DFT results

Within DFT-r2SCAN, Ca2Rh3GaGe4 in P-4m2 is found to have a width of hyperbolic range of 0.00 eV and a mean interband ε2 from 800 to 2500 nm of 39. monoclinic Tl4GeSe4 in C2/c, No. 15 was studied in r²SCAN+rVV10, where its mean electron mass equals 0.42 electron masses. Lu in P63/mmc was studied in DFT-r2SCAN, where its electrons per atom (filled shells, Lu 5d) equals 2.1, its band centre from the Fermi level (filled shells, Lu 5d) equals -1.23 eV, its electrons per atom (filled shells, Lu 4f) equals 14 and its band centre from the Fermi level (filled shells, Lu 4f) equals -5.04 eV. Within r²SCAN+rVV10, monoclinic PSeCl in C2/m, No. 12 is found to have a hole mass (at 4° from the normal to the bc plane) of 1.1 m_e, a hole mass (along b) of 4.1 m_e and a hole mass (at 4° from c) of 5.9 m_e. Sb(TeO3)Cl in Pnma was studied in r²SCAN+rVV10, where its electrons per atom (filled shells, Sb 5s) equals 1.6, its band centre from the valence band top (filled shells, Sb 5s) equals -5.60 eV, its electrons per atom (filled shells, Sb 5p) equals 1.5, its band centre from the valence band top (filled shells, Sb 5p) equals -3.39 eV, its electrons per atom (filled shells, Te 5s) equals 1.4 and its band centre from the valence band top (filled shells, Te 5s) equals -8.42 eV. tetragonal Ga3Au4AgCa2 in P-4m2, No. 115 was studied in DFT-r2SCAN, where its energy of formation equals -0.54 eV per atom. FeRu2Ir3 in P21/m was studied in DFT-r2SCAN, where its states at Fermi level with spin-orbit coupling equals 0.95 per eV per atom and its cohesive energy with spin-orbit coupling equals 6.03 eV/atom. rhombohedral U3Tl3LiS8 in R-3m, No. 166 was studied in r²SCAN+rVV10, where its distance to the next valence band of its spin equals 0.00 eV. Ra(H2S)(SH)2 in Pmc21 was studied in r²SCAN+rVV10, where its energy of formation equals -0.75 eV per atom. tetragonal CoMnTi2 in P4/mmm, No. 123 was studied in DFT-r2SCAN, where its states at the Fermi level per eV per atom of its element (Ti 3d) equals 0.23, its states at the Fermi level per eV per atom of its element (Mn 3d) equals 0.28 and its states at the Fermi level per eV per atom of its element (Co 3d) equals 0.13. Within r²SCAN+rVV10, monoclinic InCu2Te3 in Cc, No. 9 is found to have a calculated band gap of 0.00 eV. orthorhombic BeBa2As2 in Ibam, No. 72 was studied in r²SCAN+rVV10, where its volume equals 28.4 Å³ per atom.